Calculated properties

low-density amorphous InGaZnO4 (4.75 g/cm³), H atom (of a hydroxyl; nearest O at 0.990 and 1.81 Å; its O has Ga at 1.94 Å (which has 4 O), Zn at 2.07 Å (4 O), Zn at 2.44 Å (5 O)) at interstitial H (charge -1; as a hydroxyl; nearest metals Ga at 2.4 Å, Ga at 2.5 Å, Zn at 2.5 Å, Zn at 3.2 Å and In at 3.4 Å) | LAK on r2SCAN geometries (remark: such values missed their lab check, which had only other elements; a learned potential made the glass; metals trap two of the electrons, and in HSE06 such forms are almost never as stable as charge +1; includes a lasting rearrangement of the glass) | ²H C_Q 0.222 MHz | asymmetry ηQ of the quadrupole coupling tensor 0.04